With TASK, we obtain for N on O's site near the interface of amorphous HfO2 on amorphous In3GaZn2O8 (2.6 Å into the amorphous In3GaZn2O8 from interface 1, at a site bonded to 3 In + 1 Zn) (remark: one site in one model; shallow levels aren't counted; includes a wider rearrangement of the stack; a more oxidized form may be more stable; its depth differs with its charge) a stable charge state at the VBM of amorphous In3GaZn2O8 of 5 e and a stable charge state at the CBM of amorphous In3GaZn2O8 of -1 e.
With HSE06, we obtain for Zn on Al's site near the interface of amorphous Al2O3 on amorphous In3GaZn2O8 (5.2 Å into the amorphous Al2O3 from interface 1, at a site bonded to 5 O) (remark: one site in one model; shallow levels aren't counted) a stable charge state at the VBM of amorphous In3GaZn2O8 of 0.00 e and a stable charge state at the CBM of amorphous In3GaZn2O8 of -1 e.